Compound, System, Theory, Remark, Result
bare W(110), "Zr atom (bonded to 4 Cl, and to 4 W of the surface) of intact adsorbed ZrCl4, coverage 0.88 per nm²", RPBE ΔSCF on r²SCAN+rVV10 geometries, "its lab check passed, but had no case like this; partly dissociated, with a bond stretched by over 18%; its calibration, in a metal, may not carry over; less sure for a transition metal in a compound", "Zr 3d5/2 binding energy (referenced to the Fermi level, calibrated to one measured line) 179.60 eV"
OH-terminated m-ZrO₂(-111) (4.5 bridging OH nm⁻²), "surface Zr atom (bonded to 6 O, and to O of the adsorbate; 1.8 Å below the adsorbate-free surface's top heavy atom) beside the adsorbed product of the step O-Zr(C5H5)(NMe2)2* + O3 → O-Zr(C5H5)(NMe2)(NMeCH2-OOOH)* (earlier: ZrCp(NMe2)3 binds at O-H and loses NMe2 as HNMe2), coverage 0.75 per nm²", HSE06 ΔSCF on r²SCAN+rVV10 geometries, "its lab check passed, but had no case like this; its calibration, in a metal, may not carry over; the product may have lower forms; less sure for a transition metal in a compound", "E_B(Zr 3d5/2) (adsorbate-free surface E_vac = 0, calibrated to one experimental line) 186.39 eV"
bare CoSi₂(111) slab whose topmost trilayer is Si–Co–Si, "Zr atom (bonded to 3 N and C, and to 3 Co of the surface) of intact adsorbed ZrCp(NMe2)3, coverage 0.91 per nm²", PBEsol ΔSCF on r²SCAN+rVV10 geometries, "its lab check passed, but had no case like this; partly dissociated, with a bond stretched by over 18%; its calibration, in a metal, may not carry over; less sure for a transition metal in a compound", "Zr 3d5/2 binding energy (referenced to the Fermi level, calibrated to one measured line) 180.36 eV"
hydroxylated (-111) surface of monoclinic HfO₂ with 2.3 terminal and 2.3 bridging OH groups per nm², "Zr atom (in H2O2Zr; bonded to 2 O, and to 2 O of the surface) of the adsorbed product of the step O-H* + O-Zr(OH)3* → (O)2Zr(OH)2* + H2O (earlier: ZrCl4 binds at O-H and loses Cl as HCl, then H2O replaces the grafted group's Cl with OH, releasing HCl (three times)), coverage 0.76 per nm²", HSE06 ΔSCF on r²SCAN+rVV10 geometries, "its lab check passed, but had no case like this; its calibration, in a metal, may not carry over; the product may have lower forms; less sure for a transition metal in a compound", "E_B(Zr 3d5/2) (adsorbate-free surface E_vac = 0, calibrated to one experimental line) 187.00 eV"